Computed values

When an O atom (bonded to 1 In, 2 Ga and 1 Zn; 3.26 Å from the defect) at an O vacancy (charge 0; the missing O was bonded to 3 In; nearest metals In at 1.9 Å, In at 2.0 Å, In at 2.1 Å, Zn at 2.9 Å and Ga at 3.4 Å) in a-InGaZnO<sub>4</sub> (cooling rate 3 K/ps) is calculated with LAK on r2SCAN geometries (remark: such values missed their lab check; a learned potential made the glass), the ¹⁷O quadrupole coupling constant (C_Q) is 1.50 MHz.